{"formula": "spinel MgRh2O4", "xc": "DFT (PBEsol)", "unit-cell edge length a [Å]": 8.563, "measured": "a = 8.53 Å (spinel)"}
{"formula": "silver arsenide", "sg": "P6_3/mmc, no. 194", "xc": "DFT (PBE)", "unit-cell edge length a [Å]": 5.925, "lattice constant c [Å]": 4.780, "theoretical density [g cm⁻³]": 9.108, "mean nearest-neighbour distance [Å]": 2.937, "shortest interatomic contact [Å]": 2.935}
{"formula": "Ge3 S1 Se1 Te1", "case": "In(Ge) defect (next to 3 Se) in a sheet, substituted fraction x = 1/12", "xc": "rev-vdW-DF2", "unit-cell edge length a [Å]": 3.855, "geometric thickness (center to center of the outermost atoms) [Å]": 9.435, "average distance from the dopant site to its 3 nearest neighbors [Å]": 2.968, "relative change in area per atom [%]": 0.220}
{"formula": "niobium carbide", "sg": "I4/mmm, no. 139", "case": "Ti(Nb) defect, biaxial ε_∥ = +0.75% on (001), doping level 1/16", "xc": "DFT (PBE)", "unit-cell edge length a [Å]": 3.189, "lattice constant c [Å]": 4.453, "average distance from the dopant site to its 6 nearest neighbors [Å]": 2.223, "atomic volume change ΔΩ/Ω_0 [%]": -0.311}
{"formula": "zinc-blende aluminum phosphide", "xc": "r2SCAN meta-GGA", "unit-cell edge length a [Å]": 5.481, "theoretical density [g cm⁻³]": 2.338, "mean nearest-neighbour distance [Å]": 2.373, "mean separation ⟨d⟩ between phosphorus and its 4 closest neighbors [Å]": 2.373, "measured": "a = 5.45 Å (zincblende, 298 K), density = 2.42 g/cm³"}
{"formula": "Nb1 O4 Ti1", "sg": "I-4m2, no. 119", "xc": "DFT (PBE)", "unit-cell edge length a [Å]": 3.924, "lattice constant c [Å]": 9.802, "theoretical density [g cm⁻³]": 4.505, "mean nearest-neighbour distance [Å]": 2.006, "mean separation ⟨d⟩ between niobium and its 6 closest neighbors [Å]": 2.011}
{"formula": "m-zirconia", "case": "Si(Zr) defect, substituted fraction x = 1/8", "xc": "DFT (PBE)", "unit-cell edge length a [Å]": 5.142, "b-axis lattice constant [Å]": 5.121, "lattice constant c [Å]": 5.421, "average distance from the dopant site to its 7 nearest neighbors [Å]": 2.071, "atomic volume change ΔΩ/Ω_0 [%]": -2.370}
{"formula": "chalcopyrite ZnGeP2", "sg": "I-42d", "case": "Au substituting for Zn, 10% Au", "xc": "r2SCAN meta-GGA", "unit-cell edge length a [Å]": 5.464, "lattice constant c [Å]": 10.69, "average distance from the dopant site to its 4 nearest neighbors [Å]": 2.397, "atomic volume change ΔΩ/Ω_0 [%]": 0.374}